Computed values

gaseous Mo(HCOO)Cl4; ωB97X-V; μ_tot: 1.85 D
gaseous Re(OH)2, name: dihydroxorhenium; ωB97M-V without VV10//ωB97X-D3(BJ) (remark: a ground state's spin is unsure); μ_tot: 0.59 D
gaseous InCl2(OMe), name: dichloro(methoxo)indium; ωB97M-V without VV10//ωB97X-D3(BJ); μ_tot: 1.34 D
gaseous Rh(cod)I, cod: 1,5-cyclooctadiene; ωB97X-D3(BJ); μ_tot: 6.06 D